Computed values

amorphous InGaZnO4 cooled from the melt at 270 K/ps, O atom (bonded to 1 In and 2 Ga; 3.35 Å from the defect) at an O vacancy (charge +2; the missing O was bonded to 1 In and 3 Zn; nearest metals Zn at 1.9 Å, Zn at 2.1 Å, In at 2.6 Å, Zn at 2.9 Å and Ga at 3.3 Å); DFT (r2SCAN) (remark: not checked against measurements; a learned potential made the glass; includes a lasting rearrangement of the glass; without the cell's charged background, about 0.2 eV higher per unit of positive charge; with the core hole its sign may differ); initial-state oxygen 1s core-electron binding energy minus its mean value in the film without defects -0.59 eV; ΔE_B(O 1s, initial state) with respect to the same site in the defect-free cell -0.39 eV
amorphous Ga-Zn-O with Ga:Zn = 1:2, O atom (neighbours Ga at 1.95 Å (which has 4 O), Ga at 1.95 Å (4 O), Ga at 1.97 Å (3 O), Zn at 2.20 Å (4 O); 2.59 Å from the defect) at an O vacancy (charge 0; the missing O was bonded to 2 Ga and 2 Zn; nearest metals Ga at 1.6 Å, Ga at 1.7 Å, Zn at 2.6 Å, Zn at 2.8 Å and Zn at 3.3 Å); DFT (r2SCAN) (remark: not checked against measurements; a learned potential made the glass; includes a lasting rearrangement of the glass; with the core hole its sign may differ); initial-state oxygen 1s core-electron binding energy minus its mean value in the film without defects 1.15 eV; ΔE_B(O 1s, initial state) with respect to the same site in the defect-free cell 0.76 eV
amorphous In-Zn oxide (In:Zn = 1:3), O atom (bonded to 1 In and 3 Zn; 2.82 Å from the defect) at an O vacancy holding two H (charge +2; as one H on metal and a hydroxyl; the missing O was bonded to 1 In and 3 Zn; nearest metals Zn at 2.0 Å, Zn at 2.3 Å, Zn at 2.4 Å, In at 2.4 Å and Zn at 3.2 Å); DFT (r2SCAN) (remark: not checked against measurements; a learned potential made the glass; without the cell's charged background, about 0.2 eV higher per unit of positive charge; with the core hole its sign may differ); initial-state oxygen 1s core-electron binding energy minus its mean value in the film without defects 0.20 eV; ΔE_B(O 1s, initial state) with respect to the same site in the defect-free cell 0.17 eV
non-crystalline In–Ga–Zn oxide with [In]:[Ga]:[Zn] = 1:3:2, O atom (bonded to 1 In and 2 Ga; 3.11 Å from the defect) at an O vacancy (charge 0; the missing O was bonded to 2 Ga and 1 Zn; nearest metals Ga at 1.6 Å, Ga at 1.7 Å, Zn at 1.8 Å, Ga at 3.7 Å and Zn at 3.9 Å); DFT (r2SCAN) (remark: not checked against measurements; a learned potential made the glass; with the core hole its sign may differ); initial-state oxygen 1s core-electron binding energy minus its mean value in the film without defects -0.10 eV; ΔE_B(O 1s, initial state) with respect to the same site in the defect-free cell -0.06 eV